Simulation summary

According to r2SCAN, the sulfur–vacancy pair moving on the oxygen sublattice in polar orthorhombic HfO2 (charge state 0) (remark: At the highest saddle the closed shell isn't the lowest electronic state; this method missed its lab check) has a [1 0 0] migration barrier of 2.76 eV.
At the RPA+ on r2SCAN's orbitals level, Ru_i diffusion in ZnTe (charge state 0, unpaired electrons: 2) (remark: The search reached its limit of time before it had tried every likely hop, so a lower path is likelier than usual; this method missed its lab check) shows a ΔEm for three-dimensional migration of 0.77 eV.
According to r2SCAN, Si_i diffusion in GaN (charge state +4) (remark: In r2SCAN another form that isn't compact lies up to 0.1 eV below the one that the barrier counts from; this method missed its lab check) has an activation energy for migration in the (0 0 1) plane of 1.90 eV.
At the r2SCAN level, Ag_i diffusion in Si (charge state +1) shows a ΔEm for 3D migration of 0.36 eV.
At the HSE06 level, Cu migration by the interstitial mechanism in In2O3 (Ia-3) (bixbyite, charge +2, unpaired electrons: 1) shows a ΔEm for 3D migration of 0.30 eV.
At the HSE06 level, Li migration by the interstitial mechanism in C (Fd-3m) (diamond-cubic, charge +1) shows a ΔEm for 3D migration of 1.93 eV.
According to CCSD(T) embedded in RPA+, Zn migration by the interstitial mechanism in SiC (4H, charge 0) (remark: HSE06's own value at that k-point differs by 0.41 eV from that with the cell's usual sampling, so the defect's levels disperse or its state differs; The region's orbitals weren't clearly set apart from the rest in both structures, so the two regions may not be alike; this method missed its lab check) has an activation energy for migration in the (0 0 1) plane of 0.67 eV.
At the RPA+ on HSE06's orbitals level, Al_i diffusion in InP (charge state +3) shows a ΔEm for three-dimensional migration of 1.59 eV.
At the RPA+ on r2SCAN's orbitals level, Cr_i diffusion in CdTe (charge state +1, unpaired electrons: 5) (remark: The lowest form's or the saddle's largest moves, in the smaller cell and then in HSE06, add up to over 0.8 Å, so HSE06's value is less sure; this method missed its lab check) shows a ΔEm for three-dimensional migration of 0.24 eV.
At the HSE06 level, W_i diffusion in θ-Al2O3 (charge state +2, unpaired electrons: 2) shows a [0 1 0] migration barrier of 1.16 eV.
At the r2SCAN on a learned potential's paths level, V_Ba migration in Ba2IrPtZn6 (Fm-3m, #225) (path: the easiest) shows a diffusion barrier of 0.93 eV.
At the HSE06 level, Cr migration by the interstitial mechanism in BN (zinc-blende, charge 0) (remark: At the highest saddle the closed shell isn't the lowest electronic state; In earlier runs, with structures that HSE06 relaxed itself, its barrier was 4.14 eV, so r2SCAN's may not suit this or the later methods; this method missed its lab check) shows a ΔEm for three-dimensional migration of 4.39 eV.
According to r2SCAN, S migration by the interstitial mechanism in GeO2 (P3121) (α-quartz, charge 0) has a [0 0 1] migration barrier of 1.01 eV and a three-dimensional diffusion barrier (upper limit) of 1.23 eV.
At the RPA+ on r2SCAN's orbitals level, Hf migration by the interstitial mechanism in AlN (wurtzite, charge +4) (remark: In r2SCAN a form with the displaced host atom further from the guest, or the host further rearranged, lies up to 0.6 eV below the lowest compact form; this method missed its lab check) shows an activation energy for migration in the (0 0 1) plane of 1.78 eV.
At the HSE06 level, Br_i diffusion in AlAs (charge state -1) (remark: not checked against measurements) shows a ΔEm for three-dimensional migration of 0.74 eV.
At the HSE06 level, N migration by the interstitial mechanism in TiO2 (anatase, charge -1) (remark: this method missed its lab check) shows an activation energy for migration in the (0 0 1) plane of 2.24 eV.